Simulation summary

W4SSe6Te (space group Cm), -2.25% biaxial strain in the (100) plane, other dimensions held | r2SCAN | theoretical smallest direct gap: 1.326 eV
rocksalt InN (space group Fm-3m) | rVV10 | bulk modulus: 151 GPa; vs expt.: bulk modulus 170 GPa (rocksalt)
FePdB2 (space group I-4m2) | PBE | density: 8.274 g/cm³ | mean distance to the nearest neighbour: 2.000 Å | lattice constant a: 3.063 Å | lattice constant c: 15.73 Å | mean distance from the Pd site to its 7 nearest neighbours: 2.369 Å
Ta2W3C2N3 (space group Pm) | LDA | formation energy: -0.8 eV/atom